{"compound": "Ba6Si2O", "space_group": "P21/c", "system": "(010) surface, ending in Ba over Ba and Si, from the bulk band edges", "method": "HSE06", "valence band maximum below the vacuum level [eV]": 1.96}
{"compound": "La2SiO5", "space_group": "P21/c", "system": "(010) surface, ending in O over La, from the bulk band edges", "method": "HSE06", "valence band maximum below the vacuum level [eV]": 6.87}